Computed values

compound	symmetry	case	functional	remark	result
tungstenite (WS$_{2}$)	P6$_{3}$/mmc, no. 194	carbon–carbon complex (C$_{S}$–C$_{S}$), 2H polytype, at the measured lattice, charge -2, atom: S with 3 W at 2.39 to 2.42 Å, 3.2 Å from the defect	PBEsol ΔSCF on r²SCAN geometries	such values missed their lab check, which had only other elements	S 2p core-level shift relative to the perfect crystal -0.97 eV
alpha-quartz SiO$_{2}$	-	sulfur–arsenic complex (S$_{O}$–As$_{Si}$), charge +1, atom: S with 1 As at 2.10 Å and 1 Si at 2.14 Å, part of the defect	HSE06 ΔSCF on r²SCAN geometries	such values missed their lab check, which had only other elements	S 2p binding energy minus that of sulfur substituting for oxygen in charge state 0 2.33 eV